First-principles data

Crystal & Space group & Case & Method & Remark & Result \\
\hline
RhCuGa$_{2}$ & I$\bar{4}$m2, no. 119 & - & r2SCAN meta-GGA & - & volumetric mass density 9.451 g/cc; average nearest-neighbor distance 2.557 Å; a 3.616 Å; c-axis lattice parameter 8.219 Å; mean distance d$_{avg}$ of the 12 nearest atoms from the Rh site 2.677 Å \\
Al$_{3}$W$_{2}$V & P4/mmm, no. 123 & - & HSE06 hybrid DFT & doubtful: the cell isn't fully relaxed & enthalpy of formation 0.20 eV/atom \\
FeGa2Te4 & P-42m & - & optB88-vdW & not the ground state & DOS within ~0.2 eV of E$_{F}$ 0.408 states/eV per atom; spin polarization P close to the Fermi level -45.37 %; maximum atom-resolved spin moment 3.099 Bohr magnetons \\
Hf$_{2}$N$_{2}$Se & P6$_{3}$/mmc, no. 194 & under biaxial strain of +1.5% in the (0001) plane & HSE06 hybrid DFT & - & perpendicular strain ε$_{⊥}$ along the (0001) normal -1.026 % \\
Li$_{2}$AgAuSnS$_{4}$ & I222, no. 23 & - & TM & - & theoretical energy band gap 0.96 eV \\
HfTiPd$_{6}$Zn$_{4}$ & I4/mmm, no. 139 & - & vdW-DF-C09 & - & DOS within ~0.4 eV of E$_{F}$ 0.526 states/eV per atom \\
MgRhCuGa & F$\bar{4}$3m, no. 216 & - & PET-OMAD-S (machine-learned potential) & - & frequency of the lowest Γ-point optical mode (negative values denote imaginary frequencies) 125.5 cm-1 \\
Pt$_{2}$AuHg$_{3}$ & P4/mmm, no. 123 & at a pressure of 3 GPa & vdW-DF-C09 & - & theoretical energy band gap 0.00 eV \\
NaLi$_{3}$Be$_{2}$Te$_{2}$S$_{2}$ & Cm, no. 8 & - & DFT (PBEsol) & doubtful: the cell and its end members may not have kept one structure & NaLi$_{3}$Be$_{2}$S$_{4}$–NaLi$_{3}$Be$_{2}$Te$_{4}$ mixing energy (Cm endmembers as reference) 20.19 meV per atom \\
Mg$_{3}$Cu$_{3}$S$_{4}$Te$_{2}$ & P3m1, no. 156 & at a pressure of 2 GPa & PET-OMat-S (machine-learned potential) & - & volume per atom 22.1 Å³ per atom \\
GeSn$_{2}$S$_{3}$Se$_{3}$ & R3, no. 146 & - & rVV10 & - & directionally averaged hole effective mass (harmonic mean) 0.718 m0 \\
Sr$_{2}$PtSe & R$\bar{3}$m, no. 166 & - & PET-MAD-S 1.6+D3(BJ) (machine-learned potential) & - & bulk modulus B$_{0}$ 46 GPa \\